Simulation summary

DFT-PBEsol gives MnAg3 intermetallic (Cmmm) (remark: not the ground state) a net magnetic moment of 1.01 μB per atom.